Simulation summary

formula & case & theory & mean Born dynamical charge of Hf [e] & mean Born dynamical charge of O [e] & mean Born dynamical charge of N [e] & mean Born dynamical charge of H [e] \\
\hline
non-centrosymmetric orthorhombic Pca21 HfO2 co-substituted with N on 3.12% of the anion positions and H on 3.12% of the anion positions & stress-free, Hf32O60N2H2 cell & r²SCAN+rVV10 & 5.16 & -2.61 & -3.19 & -1.04 \\